{"formula": "ScGaN₂", "sg": "P3m1", "case": "neutral N self-interstitial (Nᵢ), 36-atom cell, from the pure elements", "xc": "r2SCAN meta-GGA", "ΔE_f [eV]": 2.43}
{"formula": "AuSn₄", "sg": "C2/c", "case": "neutral N interstitial (Nᵢ), 30-atom cell, from the pure elements", "xc": "DFT (PBEsol)", "ΔE_f [eV]": 1.16}
{"formula": "Mg₂SnSiN₄", "sg": "I-4", "case": "neutral N vacancy (V_N), 32-atom cell, from the pure elements", "xc": "PET-OMat-S+D3(BJ) (machine-learned potential)", "ΔE_f [eV]": 2.78}
{"formula": "ZrSe₃", "sg": "P2₁/m", "case": "neutral Se self-interstitial (Seᵢ), 32-atom cell, Zr-rich", "xc": "DFT-LDA", "remark": "doubtful: it includes the strain energy of another functional's geometry", "ΔE_f [eV]": 3.13}
{"formula": "Ba2YCu3O8", "sg": "P4/mmm", "case": "neutral O vacancy (site 3 of 3), 28-atom cell, from the pure elements", "xc": "MACE-MPA-0 (machine-learned potential)", "ΔE_f [eV]": -0.13}
{"formula": "CdZnTe₂", "sg": "R3m", "case": "neutral Zn vacancy (V_Zn), 28-atom cell, from the pure elements", "xc": "SevenNet-l3i5 (machine-learned potential)", "ΔE_f [eV]": 1.40}
{"formula": "NbW₄", "sg": "I4/mmm", "case": "neutral Nb-on-W antisite (Nb_W) (next to 4 Nb and 4 W), 25-atom cell, W-rich", "xc": "r2SCAN meta-GGA", "ΔE_f [eV]": 0.16}
{"formula": "Sb₄S₃Te₃", "sg": "Cm", "case": "neutral H interstitial (Hᵢ), 30-atom cell, from the pure elements", "xc": "DFT-LDA", "remark": "doubtful: it includes the strain energy of another functional's geometry", "ΔE_f [eV]": 0.91}